LiAcTe2 (lithium actinium telluride) [Fm-3m, no. 225] was studied in GGA-PBE, where its heat of formation equals -1.22 eV atom⁻¹. Within r²SCAN, Co3Rh4Ga intermetallic [Im-3m, no. 229] is found to have a heat of formation of -0.19 eV atom⁻¹. FeSc3O6 (iron scandium oxide) [Amm2, no. 38] was studied in r²SCAN, where its heat of formation equals -3.23 eV atom⁻¹. Na2NiPdO4 [P2/m] was studied in r2SCAN+U, where its heat of formation equals -1.31 eV atom⁻¹.